Computed values

- SnVS₄ (space group P2/c, monoclinic), neutral S on the Sn site (S_Sn), 24-atom supercell: r²SCAN+D3(BJ) D(E) averaged from about 0.4 eV below to about 0.4 eV above E_F 0.273 states/eV per atom, spin polarization ratio near the Fermi energy 70.67 %, total spin magnetic moment of the cell 3.983 μ_B, maximum spin magnetic moment on a single atom 1.390 μ_B
- Ga₉Zr₂Y (space group P4/mmm, tetragonal), neutral Ga monovacancy (VGa) (site 3 of 4), 24-atom supercell: DFT-PBEsol D(E) averaged from about 0.4 eV below to about 0.4 eV above E_F 0.352 states/eV per atom
- Pt₄TiZr₂Si₄ (space group Immm, orthorhombic): DFT-r2SCAN D(E) averaged from about 0.4 eV below to about 0.4 eV above E_F 0.335 states/eV per atom, VRH shear modulus G 91.75 GPa, E_VRH 237.9 GPa, enthalpy of mixing ΔH_mix from the Immm end members Zr₃Pt₄Si₄ and Ti₃Pt₄Si₄ 42.93 meV per atom, Poisson's ratio from the Hill-averaged bulk and shear moduli 0.297, polycrystalline longitudinal sound velocity 5.480 km s⁻¹
- SnZn₃Ag₁₂ (space group P4/mmm, tetragonal), neutral Ar interstitial (Arᵢ), 32-atom supercell: DFT-r2SCAN D(E) averaged from about 0.4 eV below to about 0.4 eV above E_F 0.268 states/eV per atom